Relaxed structures from a DFT study of these cases:
- tricarbonyl(trimethylenemethane)ruthenium adsorbed on a full inhibitor layer of phenol (bound by phenol + OH* → C6H5O* + H2O; 4.1 per nm²) on amorphous SiO2 with 4.1 OH per nm²
- the reaction [C6H5O]* + Ru(tmm)(CO)3 → [C6H5O]Ru(tmm)(CO)2* + CO (Ru(tmm)(CO)3 = tricarbonyl(trimethylenemethane)ruthenium) at a full inhibitor layer of phenol (bound by phenol + OH* → C6H5O* + H2O; 4.1 per nm²) on amorphous SiO2 with 4.1 OH per nm²
- tricarbonyl(trimethylenemethane)ruthenium adsorbed on a full inhibitor layer of phenol (bound by phenol + OH* → C6H5O* + H2O; 4.1 per nm²), less one molecule per cell, on amorphous SiO2 with 4.1 OH per nm²
- the reaction O-H* + Ru(tmm)(CO)3 → O-Ru(CO)3(tmm·H)* (Ru(tmm)(CO)3 = tricarbonyl(trimethylenemethane)ruthenium) at a full inhibitor layer of phenol (bound by phenol + OH* → C6H5O* + H2O; 4.1 per nm²), less one molecule per cell, on amorphous SiO2 with 4.1 OH per nm²
- the reaction [C6H5O]* + Ru(tmm)(CO)3 → [C6H5O]Ru(tmm)(CO)2* + CO (Ru(tmm)(CO)3 = tricarbonyl(trimethylenemethane)ruthenium) at a full inhibitor layer of phenol (bound by phenol + OH* → C6H5O* + H2O; 4.1 per nm²), less one molecule per cell, on amorphous SiO2 with 4.1 OH per nm²
- the reaction Ru(tmm)(CO)3 → Ru(tmm)(CO)2* + CO (Ru(tmm)(CO)3 = tricarbonyl(trimethylenemethane)ruthenium) at a full inhibitor layer of phenol (bound by phenol + OH* → C6H5O* + H2O; 4.1 per nm²), less one molecule per cell, on amorphous SiO2 with 4.1 OH per nm²

They can include metastable forms and reference structures, such as a clean host or a free molecule. Learned potentials proposed many of the starting structures, and made any amorphous part.

A slab (C37H38O63RuSi29), relaxed in r2SCAN+rVV10 with the first 34 atoms held:
168
Lattice="12.0481 0 0 -0.1842 12.0409 0 0 0 30" pbc="T T F"
H 6.495 8.504 6
H 1.397 2.37 6.221
H 5.891 4.253 6.189
H 11.44 11.547 6.235
O 0.269 11.591 6.618
O 0.771 2.226 6.933
O 8.161 3.645 7.092
H 10.633 4.226 7.212
Si 6.606 3.958 7.436
Si 6.571 8.685 7.449
Si 0.771 0.764 7.654
O 7.192 10.182 7.744
H 2.94 4.14 7.884
Si 9.444 3.98 8.027
O 5.941 2.668 8.148
O 7.549 7.546 8.092
O 5.076 8.57 8.086
O 2.237 0.405 8.21
O 6.488 5.182 8.481
O 9.145 0.083 8.704
O 11.695 0.874 8.784
O 9.067 5.368 8.81
O 3.884 10.753 8.875
O 9.703 2.679 8.951
Si 7.654 6.183 8.968
Si 7.948 10.878 9.001
Si 3.326 0.06 9.346
Si 10.2 1.178 9.301
Si 4.285 9.267 9.312
O 8.806 9.659 9.647
O 2.968 8.441 9.835
O 6.863 11.426 10.101
O 5.329 9.28 10.562
O 2.308 11.819 10.685
Si 3.006 4.304 9.329
O 2.994 5.896 9.475
O 4.469 1.168 9.664
Si 5.356 2.522 9.661
O 4.374 3.751 9.99
O 1.794 3.6 10.147
O 7.321 6.45 10.528
Si 2.842 7.029 10.586
O 6.54 2.656 10.777
O 10.319 1.08 10.902
Si 9.199 9.471 11.219
O 1.401 6.802 11.304
O 10.698 9.966 11.501
O 11.737 3.244 11.553
O 4.125 7.043 11.585
Si 1.306 3.317 11.666
O 9 7.964 11.746
Si 7.108 11.485 11.708
O 9.053 3.174 11.832
Si 10.466 2.328 11.921
Si 4.963 8.407 11.928
O 7.921 0.881 12.043
Si 7.583 2.449 11.995
Si 7.653 7.086 11.977
Si 1.986 0.295 12.12
O 8.2 10.383 12.089
O 1.988 1.932 12.209
O 0.28 11.867 12.264
O 6.403 7.982 12.511
O 1.687 4.579 12.644
O 5.856 11.303 12.719
Si 1.153 6.122 12.761
Si 11.441 10.63 12.77
O 3.965 9.252 12.886
O 7.945 5.961 13.082
O 11.679 6.114 13.346
O 0.346 9.446 13.336
O 2.666 11.572 13.256
O 10.719 1.821 13.419
O 7.058 2.829 13.482
H 9.304 3.887 13.639
O 1.901 7.182 13.758
O 10.403 11.272 13.844
Si 3.336 10.28 13.967
O 4.605 5.504 14.077
H 0.862 1.792 14.407
Si 1.131 8.488 14.381
Si 5.907 11.368 14.364
Si 10.23 0.694 14.478
O 9.26 4.236 14.538
C 4.488 4.478 14.525
Si 8.506 5.675 14.575
O 8.678 1.007 14.748
Si 7.339 1.917 14.821
O 7.164 10.467 14.825
O 6.133 0.844 14.883
Si 11.263 6.477 14.896
O 4.509 10.803 14.916
O 9.675 6.747 14.981
O 2.305 9.463 14.972
H 3.23 1.965 15.121
H 9.445 9.337 15.07
O -0.012 7.861 15.348
C 1.165 1.452 15.387
O 7.27 5.738 15.599
O 5.803 8.092 15.649
C 2.486 1.569 15.802
O 11.796 5.247 15.811
O 10.943 0.861 15.915
C 9.081 9.755 15.995
C 7.838 10.373 16.013
O 7.275 2.835 16.134
C 0.212 0.946 16.263
C 4.914 8.379 16.319
H 1.769 6.53 16.526
H 9.738 3.113 16.967
H 1.236 3.548 17.044
H 5.617 4.372 17.04
C 7.116 5.893 16.954
C 2.846 1.196 17.089
H 8.463 7.547 17.116
H 10.806 9.223 17.132
C 11.838 5.121 17.182
H 3.372 5.954 17.204
C 2.583 6.696 17.216
C 9.827 9.684 17.163
C 7.316 10.872 17.2
H 6.341 11.341 17.217
Ru 3.338 8.795 17.263
H 3.875 1.279 17.407
C 7.735 2.493 17.391
C 0.562 0.562 17.553
C 6.183 5.097 17.607
H 10.4 6.664 17.598
C 9.062 2.725 17.718
C 0.65 4.166 17.712
C 7.818 6.866 17.652
H 0.559 8.413 17.741
C 1.881 0.695 17.959
H 5.807 1.833 18.045
C 11.08 5.932 18.015
C 3.93 10.395 18.047
H 11.839 0.179 18.211
C 6.838 2.001 18.33
C 2.351 7.416 18.425
C 1.419 8.493 18.392
C 9.321 10.189 18.355
C 8.058 10.766 18.37
O 4.392 11.209 18.728
H 2.165 0.395 18.961
C 9.493 2.46 19.012
C 6.037 5.208 18.984
C 7.651 6.979 19.026
C 0.774 4.056 19.089
H 4.397 7.044 19.096
C 3.584 7.754 19.104
H 10.528 2.645 19.268
H 1.302 9.109 19.275
H 9.906 10.128 19.266
H 7.643 11.157 19.289
C 11.204 5.802 19.392
H 1.46 3.322 19.497
H 5.332 4.56 19.493
C 7.276 1.754 19.623
H 8.201 7.745 19.559
C 6.781 6.134 19.704
C 0.035 4.876 19.936
C 8.603 1.983 19.968
H 10.607 6.437 20.037
H 3.531 8.398 19.975
H 6.575 1.375 20.358
H 6.662 6.214 20.777
H 8.944 1.792 20.978
H 0.138 4.787 21.01

A slab (C36H38O62RuSi29), relaxed in r2SCAN+rVV10 with the first 34 atoms held:
166
Lattice="12.0481 0 0 -0.1842 12.0409 0 0 0 30" pbc="T T F"
H 6.495 8.504 6
H 1.397 2.37 6.221
H 5.891 4.253 6.189
H 11.44 11.547 6.235
O 0.269 11.591 6.618
O 0.771 2.226 6.933
O 8.161 3.645 7.092
H 10.633 4.226 7.212
Si 6.606 3.958 7.436
Si 6.571 8.685 7.449
Si 0.771 0.764 7.654
O 7.192 10.182 7.744
H 2.94 4.14 7.884
Si 9.444 3.98 8.027
O 5.941 2.668 8.148
O 7.549 7.546 8.092
O 5.076 8.57 8.086
O 2.237 0.405 8.21
O 6.488 5.182 8.481
O 9.145 0.083 8.704
O 11.695 0.874 8.784
O 9.067 5.368 8.81
O 3.884 10.753 8.875
O 9.703 2.679 8.951
Si 7.654 6.183 8.968
Si 7.948 10.878 9.001
Si 3.326 0.06 9.346
Si 10.2 1.178 9.301
Si 4.285 9.267 9.312
O 8.806 9.659 9.647
O 2.968 8.441 9.835
O 6.863 11.426 10.101
O 5.329 9.28 10.562
O 2.308 11.819 10.685
Si 3.007 4.307 9.33
O 2.998 5.899 9.484
O 4.47 1.167 9.663
Si 5.357 2.521 9.661
O 4.373 3.749 9.986
O 1.792 3.606 10.147
O 7.313 6.46 10.521
Si 2.843 7.032 10.595
O 6.539 2.655 10.78
O 10.32 1.079 10.902
Si 9.201 9.476 11.218
O 1.404 6.807 11.317
O 10.698 9.974 11.498
O 11.736 3.245 11.553
O 4.124 7.047 11.6
Si 1.305 3.322 11.666
O 9.004 7.968 11.738
Si 7.108 11.487 11.709
O 9.053 3.173 11.831
Si 10.466 2.327 11.92
Si 4.967 8.412 11.933
O 7.926 0.881 12.041
Si 7.584 2.448 11.997
Si 7.658 7.089 11.968
Si 1.985 0.299 12.118
O 8.199 10.383 12.089
O 1.988 1.935 12.203
O 0.279 11.87 12.266
O 6.407 7.98 12.514
O 1.684 4.58 12.648
O 5.857 11.312 12.721
Si 1.153 6.123 12.774
Si 11.444 10.629 12.771
O 3.969 9.26 12.889
O 7.971 5.949 13.046
O 0.352 9.443 13.326
O 2.665 11.58 13.256
O 10.719 1.816 13.417
O 11.678 6.114 13.356
O 7.067 2.823 13.488
H 9.302 3.873 13.644
O 1.9 7.182 13.774
O 10.408 11.264 13.851
Si 3.334 10.288 13.968
H 0.854 1.848 14.394
Si 1.128 8.493 14.385
Si 5.906 11.375 14.367
Si 10.239 0.689 14.48
O 9.266 4.237 14.537
Si 8.499 5.67 14.551
O 8.688 0.998 14.757
Si 7.354 1.915 14.828
O 7.158 10.467 14.824
O 6.141 0.849 14.892
Si 11.252 6.486 14.902
O 4.505 10.816 14.917
O 9.661 6.744 14.982
O 2.299 9.474 14.972
H 3.216 2.089 15.097
H 9.421 9.308 15.087
O -0.028 7.876 15.346
C 1.168 1.523 15.375
O 7.218 5.747 15.516
O 5.754 8.114 15.702
C 2.485 1.68 15.786
O 11.785 5.267 15.833
O 10.966 0.863 15.91
C 9.045 9.712 16.014
C 7.813 10.351 16.022
O 7.297 2.84 16.136
C 0.231 0.992 16.255
C 4.875 8.426 16.375
H 1.705 6.638 16.607
H 5.397 4.421 16.767
C 7.001 5.829 16.866
H 9.757 3.157 16.96
C 2.859 1.323 17.074
H 1.23 3.586 17.081
C 11.834 5.16 17.204
H 8.435 7.381 17.198
H 10.737 9.128 17.173
C 9.766 9.605 17.195
C 7.281 10.843 17.206
H 6.316 11.334 17.212
H 3.297 6.043 17.297
C 2.52 6.797 17.297
Ru 3.306 8.883 17.311
H 3.887 1.436 17.391
C 7.765 2.509 17.394
C 5.98 5.063 17.414
C 0.595 0.625 17.546
H 10.4 6.71 17.606
C 9.091 2.758 17.714
C 0.648 4.213 17.743
C 7.727 6.707 17.659
H 0.521 8.547 17.776
C 1.91 0.8 17.949
C 11.08 5.983 18.03
H 5.852 1.817 18.057
C 3.918 10.49 18.063
H 11.886 0.222 18.207
C 6.881 2.001 18.336
C 1.378 8.63 18.432
C 9.247 10.096 18.388
C 7.997 10.703 18.388
C 2.293 7.539 18.493
O 4.386 11.316 18.725
C 5.765 5.098 18.785
H 2.203 0.516 18.952
C 9.534 2.49 19.003
C 7.495 6.743 19.028
C 0.78 4.122 19.121
H 4.987 4.478 19.215
H 4.331 7.152 19.181
C 3.526 7.874 19.172
H 10.569 2.688 19.254
H 1.26 9.264 19.302
H 9.813 10.006 19.308
H 7.574 11.088 19.306
C 11.213 5.874 19.409
H 1.467 3.394 19.536
C 7.332 1.749 19.624
C 6.535 5.919 19.602
H 8.063 7.433 19.64
C 8.658 1.992 19.961
C 0.047 4.955 19.961
H 10.624 6.52 20.048
H 3.477 8.533 20.031
H 6.64 1.357 20.36
H 6.365 5.938 20.672
H 9.009 1.797 20.968
H 0.156 4.882 21.036

A slab (C30H32O60Si29), relaxed in r2SCAN+rVV10 with the first 34 atoms held:
151
Lattice="12.0481 0 0 -0.1842 12.0409 0 0 0 27.5" pbc="T T F"
H 6.495 8.504 6
H 1.397 2.37 6.221
H 5.891 4.253 6.189
H 11.44 11.547 6.235
O 0.269 11.591 6.618
O 0.771 2.226 6.933
O 8.161 3.645 7.092
H 10.633 4.226 7.212
Si 6.606 3.958 7.436
Si 6.571 8.685 7.449
Si 0.771 0.764 7.654
O 7.192 10.182 7.743
H 2.94 4.14 7.884
Si 9.444 3.98 8.027
O 5.941 2.668 8.148
O 7.549 7.546 8.092
O 5.076 8.57 8.086
O 2.237 0.405 8.21
O 6.488 5.182 8.481
O 9.145 0.083 8.704
O 11.695 0.874 8.784
O 9.067 5.368 8.81
O 3.884 10.753 8.875
O 9.703 2.679 8.951
Si 7.654 6.183 8.968
Si 7.948 10.878 9
Si 3.326 0.06 9.347
Si 10.2 1.178 9.301
Si 4.285 9.267 9.312
O 8.806 9.659 9.647
O 2.968 8.441 9.835
O 6.863 11.426 10.101
O 5.329 9.28 10.562
O 2.308 11.819 10.685
Si 3.009 4.298 9.327
O 3.026 5.894 9.449
O 4.472 1.161 9.661
Si 5.357 2.515 9.662
O 4.372 3.74 9.993
O 1.79 3.606 10.147
O 7.316 6.457 10.521
Si 2.858 7.018 10.566
O 6.529 2.633 10.79
O 10.332 1.101 10.906
Si 9.208 9.484 11.212
O 1.41 6.77 11.259
O 10.687 10.036 11.478
O 11.733 3.259 11.572
O 4.138 7.024 11.575
Si 1.302 3.31 11.665
O 9.024 7.97 11.722
Si 7.112 11.477 11.711
O 9.03 3.179 11.791
Si 10.442 2.36 11.929
Si 4.973 8.392 11.916
Si 7.594 2.44 11.993
Si 7.678 7.094 11.956
Si 2.014 0.296 12.137
O 7.931 0.866 12.058
O 8.19 10.364 12.094
O 1.989 1.931 12.21
O 0.32 11.847 12.347
O 6.414 7.969 12.511
O 1.703 4.57 12.64
Si 1.173 6.116 12.729
O 5.879 11.28 12.747
Si 11.426 10.627 12.785
O 3.974 9.247 12.853
O 7.999 5.966 13.053
O 11.706 6.114 13.323
O 0.251 9.373 13.313
O 2.75 11.607 13.256
O 10.691 1.825 13.424
O 7.044 2.775 13.488
O 1.924 7.192 13.695
Si 3.347 10.262 13.95
O 10.383 11.259 13.873
H 5.801 4.998 13.98
Si 1.138 8.48 14.333
H 3.466 4.365 14.41
Si 5.912 11.287 14.388
Si 10.225 0.698 14.478
Si 8.407 5.971 14.625
O 8.678 1.009 14.821
Si 7.299 1.857 14.811
C 5.285 5.397 14.844
O 9.714 6.911 14.847
O 6.127 0.762 14.933
Si 11.27 6.518 14.851
O 2.27 9.482 14.88
O 7.177 10.404 14.875
O 4.537 10.676 14.943
O 8.832 4.483 15.053
C 3.968 5.035 15.098
H 0.764 2.64 15.213
O 0.069 7.828 15.367
H 9.489 9.473 15.419
O 7.241 6.634 15.545
H 8.305 4.046 15.742
C 5.936 6.263 15.72
C 1.149 1.783 15.756
H 3.182 2.466 15.792
O 11.647 5.238 15.779
O 10.975 0.884 15.902
C 2.494 1.684 16.093
O 7.171 2.831 16.114
C 7.575 10.075 16.146
C 0.278 0.773 16.153
C 3.292 5.533 16.207
C 8.862 9.572 16.294
H 2.266 5.242 16.399
C 2.963 0.596 16.82
H 10.564 3.114 16.771
C 5.268 6.781 16.826
C 0.549 11.715 16.87
H 4.013 0.535 17.079
C 11.357 5.071 17.115
C 3.949 6.412 17.063
H 5.729 10.587 17.132
C 6.735 10.202 17.248
H -0.159 10.949 17.164
C 1.896 11.634 17.203
C 6.799 2.444 17.394
H 5.137 3.792 17.379
C 10.779 3.872 17.514
H 5.8 7.455 17.485
C 9.304 9.178 17.547
H 8.408 1.039 17.625
H 10.3 8.762 17.649
H 0.099 6.971 17.721
H 2.258 10.775 17.755
H 3.433 6.809 17.93
C 5.691 3.06 17.955
C 11.671 6.055 18.047
C 7.545 1.504 18.089
C 7.194 9.808 18.5
C 8.474 9.291 18.657
C 10.494 3.668 18.857
C 5.321 2.719 19.249
H 10.037 2.736 19.167
C 7.162 1.176 19.385
C 11.373 5.839 19.389
H 6.537 9.904 19.356
H 8.819 8.971 19.633
H 4.452 3.19 19.693
C 10.782 4.651 19.799
H 7.737 0.44 19.934
C 6.053 1.779 19.966
H 11.612 6.607 20.115
H 10.551 4.489 20.844
H 5.76 1.517 20.975

A slab (C37H38O63RuSi29), relaxed in r2SCAN+rVV10 with the first 34 atoms held:
168
Lattice="12.0481 0 0 -0.1842 12.0409 0 0 0 30" pbc="T T F"
H 6.495 8.504 6
H 1.397 2.37 6.221
H 5.891 4.253 6.189
H 11.44 11.547 6.235
O 0.269 11.591 6.618
O 0.771 2.226 6.933
O 8.161 3.645 7.092
H 10.633 4.226 7.212
Si 6.606 3.958 7.436
Si 6.571 8.685 7.449
Si 0.771 0.764 7.654
O 7.192 10.182 7.744
H 2.94 4.14 7.884
Si 9.444 3.98 8.027
O 5.941 2.668 8.148
O 7.549 7.546 8.092
O 5.076 8.57 8.086
O 2.237 0.405 8.21
O 6.488 5.182 8.481
O 9.145 0.083 8.704
O 11.695 0.874 8.784
O 9.067 5.368 8.81
O 3.884 10.753 8.875
O 9.703 2.679 8.951
Si 7.654 6.183 8.968
Si 7.948 10.878 9.001
Si 3.326 0.06 9.346
Si 10.2 1.178 9.301
Si 4.285 9.267 9.312
O 8.806 9.659 9.647
O 2.968 8.441 9.835
O 6.863 11.426 10.101
O 5.329 9.28 10.562
O 2.308 11.819 10.685
Si 2.998 4.304 9.334
O 2.977 5.898 9.487
O 4.472 1.165 9.662
Si 5.361 2.52 9.674
O 4.371 3.749 9.985
O 1.779 3.616 10.154
O 7.304 6.46 10.51
Si 2.836 7.032 10.599
O 6.506 2.624 10.845
O 10.33 1.097 10.904
Si 9.207 9.476 11.211
O 1.405 6.822 11.344
O 10.674 10.063 11.468
O 11.735 3.256 11.595
O 4.135 7.03 11.586
Si 1.304 3.334 11.681
O 9.035 7.957 11.707
Si 7.113 11.46 11.716
O 9.03 3.166 11.782
Si 10.443 2.353 11.931
Si 7.687 7.075 11.944
Si 4.99 8.387 11.913
Si 7.602 2.425 12.033
Si 2.009 0.334 12.112
O 7.928 0.846 12.08
O 8.194 10.35 12.101
O 2.02 1.961 12.197
O 0.295 11.936 12.304
O 6.431 7.964 12.496
O 1.694 4.597 12.651
Si 11.466 10.663 12.735
Si 1.159 6.128 12.803
O 5.902 11.231 12.771
O 4.004 9.227 12.883
O 7.997 5.913 13.007
O 0.42 9.446 13.109
O 2.75 11.598 13.188
O 10.668 1.809 13.425
O 11.703 6.109 13.438
O 7.172 2.731 13.578
O 1.905 7.201 13.792
Si 3.351 10.286 13.915
O 10.484 11.23 13.923
Si 1.133 8.57 14.265
Si 5.939 11.215 14.415
Si 10.336 0.679 14.518
Si 8.324 6.042 14.597
O 9.603 7.038 14.727
H 4.584 7.286 14.787
Si 7.416 1.78 14.886
Si 11.168 6.732 14.862
O 2.26 9.546 14.87
O 4.484 10.771 14.932
O 6.252 0.683 14.953
O 8.804 0.932 14.958
O 7.085 10.221 14.954
H 3.743 1.097 15.217
O 8.779 4.643 15.235
O -0.08 8.111 15.223
O 7.055 6.758 15.282
C 2.828 1.64 15.415
H 1.4 11.911 15.366
C 1.623 0.945 15.471
C 2.856 3.014 15.607
H 3.794 3.558 15.577
C 0.46 1.65 15.712
H 8.131 4.087 15.708
C 4.742 6.791 15.737
O 11.29 0.964 15.837
C 1.669 3.698 15.842
H 9.317 9.337 15.831
C 0.46 3.019 15.888
H 1.682 4.767 15.999
H 11.576 3.533 16.07
O 11.517 5.723 16.078
C 6.028 6.413 16.107
O 7.249 2.768 16.172
C 7.249 9.687 16.224
H 2.693 6.854 16.318
C 3.69 6.546 16.605
C 8.516 9.231 16.551
H 0.522 10.363 16.724
H 4.933 1.707 16.91
H 5.211 9.938 16.883
C 6.201 9.585 17.133
C 6.259 5.77 17.316
C 11.35 6.017 17.418
C 6.844 2.493 17.478
H 9.629 4.785 17.526
H 0.999 7.327 17.548
H 7.272 5.518 17.605
H 11.267 9.437 17.625
C -0.132 10.296 17.587
C 5.592 1.957 17.727
C 3.905 5.909 17.822
C 8.724 8.634 17.788
H 1.965 0.149 17.872
H 9.702 8.242 18.041
C 9.084 11.959 18.035
Ru 11.129 0.226 18.093
C 10.294 5.421 18.092
C 0.188 6.853 18.084
C 5.191 5.509 18.167
O 7.958 11.836 18.234
H 8.69 3.207 18.287
C 6.434 9.016 18.379
C 7.703 2.826 18.51
H 3.073 5.724 18.49
C 1.264 0.048 18.693
C 7.689 8.528 18.708
C 0.289 10.91 18.799
C 5.2 1.748 19.043
C 10.867 1.767 19.118
H 5.374 4.997 19.105
H 5.614 8.94 19.083
H 4.222 1.327 19.242
C 1.481 3.769 19.309
C 10.116 5.667 19.445
C -0.001 7.097 19.439
H 1.5 0.594 19.597
H 7.865 8.061 19.67
C 7.3 2.618 19.823
C 11.287 11.01 19.788
O 10.744 2.581 19.928
H 10.571 10.198 19.863
H 9.291 5.196 19.968
H 0.681 7.762 19.955
C 6.047 2.081 20.094
O 2.105 3.212 20.066
C 10.99 6.507 20.124
H 7.983 2.857 20.629
H 11.497 11.534 20.714
H 5.735 1.915 21.117
H 10.851 6.701 21.18

A slab (C36H38O62RuSi29), relaxed in r2SCAN+rVV10 with the first 34 atoms held:
166
Lattice="12.0481 0 0 -0.1842 12.0409 0 0 0 30" pbc="T T F"
H 6.495 8.504 6
H 1.397 2.37 6.221
H 5.891 4.253 6.189
H 11.44 11.547 6.235
O 0.269 11.591 6.618
O 0.771 2.226 6.933
O 8.161 3.645 7.092
H 10.633 4.226 7.212
Si 6.606 3.958 7.436
Si 6.571 8.685 7.449
Si 0.771 0.764 7.654
O 7.192 10.182 7.744
H 2.94 4.14 7.884
Si 9.444 3.98 8.027
O 5.941 2.668 8.148
O 7.549 7.546 8.092
O 5.076 8.57 8.086
O 2.237 0.405 8.21
O 6.488 5.182 8.481
O 9.145 0.083 8.704
O 11.695 0.874 8.784
O 9.067 5.368 8.81
O 3.884 10.753 8.875
O 9.703 2.679 8.951
Si 7.654 6.183 8.968
Si 7.948 10.878 9.001
Si 3.326 0.06 9.346
Si 10.2 1.178 9.301
Si 4.285 9.267 9.312
O 8.806 9.659 9.647
O 2.968 8.441 9.835
O 6.863 11.426 10.101
O 5.329 9.28 10.562
O 2.308 11.819 10.685
Si 2.997 4.303 9.335
O 2.968 5.896 9.492
O 4.471 1.166 9.662
Si 5.361 2.521 9.674
O 4.372 3.751 9.984
O 1.781 3.608 10.155
O 7.307 6.457 10.512
Si 2.834 7.033 10.601
O 6.507 2.624 10.844
O 10.334 1.097 10.904
Si 9.211 9.476 11.21
O 1.405 6.827 11.354
O 10.681 10.056 11.465
O 11.736 3.258 11.599
O 4.136 7.029 11.584
Si 1.306 3.332 11.683
O 9.036 7.957 11.706
Si 7.117 11.461 11.715
O 9.033 3.168 11.778
Si 10.444 2.353 11.93
Si 7.687 7.079 11.945
Si 4.99 8.387 11.911
Si 7.605 2.426 12.029
Si 2.011 0.329 12.116
O 7.932 0.847 12.079
O 8.2 10.353 12.099
O 2.016 1.957 12.201
O 0.302 11.92 12.317
O 6.432 7.968 12.495
O 1.701 4.597 12.649
Si 11.465 10.651 12.741
Si 1.167 6.128 12.813
O 5.903 11.233 12.766
O 4.004 9.224 12.883
O 7.993 5.929 13.021
O 0.402 9.428 13.134
O 2.761 11.597 13.187
O 10.666 1.805 13.424
O 11.717 6.102 13.464
O 7.179 2.733 13.575
O 1.917 7.201 13.8
Si 3.358 10.285 13.916
O 10.469 11.223 13.915
Si 1.14 8.563 14.284
Si 5.946 11.22 14.409
Si 10.338 0.672 14.514
Si 8.329 6.066 14.609
O 9.619 7.048 14.737
H 4.592 7.28 14.8
O 6.255 0.688 14.949
Si 7.422 1.782 14.883
Si 11.179 6.725 14.888
O 2.267 9.549 14.874
O 7.106 10.238 14.94
O 4.496 10.765 14.931
O 8.811 0.938 14.969
O 8.771 4.661 15.241
H 3.773 1.092 15.251
O 7.077 6.797 15.313
O -0.053 8.093 15.262
C 2.852 1.632 15.423
H 1.432 11.895 15.392
C 1.65 0.933 15.473
C 2.869 3.009 15.593
H 3.805 3.557 15.57
C 0.479 1.634 15.686
H 8.116 4.095 15.694
C 4.754 6.769 15.741
O 11.317 0.937 15.819
C 0.468 3.006 15.836
C 1.674 3.69 15.797
H 9.361 9.402 15.814
H 1.678 4.763 15.93
H 11.578 3.52 15.993
O 11.504 5.708 16.105
C 6.045 6.419 16.119
O 7.243 2.778 16.16
C 7.289 9.726 16.216
H 2.695 6.752 16.287
C 8.565 9.291 16.538
C 3.697 6.469 16.587
H 0.639 10.31 16.845
H 5.251 9.949 16.882
H 4.976 1.698 17.003
C 6.247 9.614 17.131
C 6.276 5.765 17.323
C 11.32 6.012 17.441
C 6.91 2.488 17.482
H 9.468 4.983 17.487
H 7.292 5.542 17.623
H 1.095 7.132 17.631
C -0.006 10.301 17.717
H 2.077 0.183 17.849
C 5.675 1.942 17.789
C 3.911 5.804 17.79
C 8.786 8.701 17.775
H 11.406 9.437 17.826
H 9.771 8.325 18.024
Ru 11.243 0.257 18.102
C 5.206 5.448 18.149
C 10.181 5.54 18.076
C 0.22 6.748 18.139
C 9.199 11.968 18.111
H 8.79 3.212 18.201
H 3.075 5.556 18.434
C 6.493 9.05 18.376
O 8.083 11.827 18.352
C 7.818 2.823 18.471
C 1.385 0.135 18.681
C 7.757 8.579 18.7
C 0.422 11.002 18.88
C 11.051 1.891 18.992
C 5.352 1.724 19.122
H 5.392 4.922 19.078
H 5.678 8.963 19.084
H 4.388 1.293 19.367
C 9.982 5.807 19.422
H 1.623 0.752 19.539
C 0.009 7.016 19.487
O 11.016 2.801 19.702
H 7.944 8.118 19.662
C 7.481 2.609 19.801
H 9.091 5.432 19.913
C 11.433 11.162 19.873
H 0.741 7.604 20.029
H 10.725 10.352 20.012
C 6.247 2.06 20.131
C 10.918 6.549 20.133
H 8.201 2.853 20.574
H 11.65 11.748 20.759
H 5.988 1.887 21.168
H 10.764 6.76 21.184
